Calculated properties

PBE0 predicts that O-site N in wurtzite OZn (remark: the host may rearrange around N_O(+3)) has a metastable E(3+/2+) - E$_{VBM}$ of 1.16 eV. r2SCAN predicts that a neutral Ba vacancy in orthorhombic BaF2 (Pnma) (Ba-rich) has an unrelaxed E$_{form}$ of 15.09 eV and a change in total magnetic moment of 2 μ_B. HSE06 gives the complex formed by Hf-site Y and Hf-site Y in monoclinic HfO$_2$ a net spin moment at charge 0 of 0 μ_B, a net spin moment at charge -1 of 1 μ_B and a net spin moment at charge -2 of 0 μ_B. HSE06 gives Ag$_2$Se$_2$SnTe(110) surface (Cmc2$_1$, no. 36) (outermost layer a half layer of Se, subsurface Ag, from the bulk band edges) a conduction band minimum below the vacuum level of 4.95 eV. r2SCAN with HSE06 band edges gives Ta-site Ti in M-O$_4$TaY (remark: further charges may be stable) a zero-phonon transition energy for electron capture by the q = 0 defect of 4.59 eV, a d$_{FC}$ (electron capture, initial charge state 0) of 1.24 eV, an average phonon energy ⟨ħω⟩ for electron trapping at a defect of charge 0 of 54 meV, a HR factor S, lower limit (e⁻ capture, charge state 0) of 23.0, a classical barrier for electron capture by multiphonon emission at a center of charge 0 of 2.26 eV and a free-to-bound emission peak (radiative electron capture, initial q = 0) of 3.35 eV. r2SCAN predicts that Si$_2$Th$_3$(100) surface (P4/mbm, no. 127) (outermost layer Th, subsurface Si) has a vertical relaxation of surface thorium (negative towards the centre of the slab) of -0.18 angstrom. HSE06 gives O$_5$Ti$_2$V(100) surface (C2/c, no. 15) (outermost layer VO, subsurface O, from the bulk band edges) an ionisation energy of 4.25 eV. r2SCAN with HSE06 band edges gives a Mg-site vacancy in BeMgSe$_2$ (I$\bar{4}$2d, no. 122) (remark: further charges may be stable) a zero-phonon transition energy for electron capture by the q = -1 defect of 1.86 eV, a d$_{FC}$ (electron capture, initial charge state -1) of 0.47 eV, an average phonon energy ⟨ħω⟩ for electron trapping at a defect of charge -1 of 44 meV, a HR factor S, lower limit (e⁻ capture, charge state -1) of 10.7, a classical barrier for electron capture by multiphonon emission at a center of charge -1 of 1.04 eV and a free-to-bound emission peak (radiative electron capture, initial q = -1) of 1.39 eV.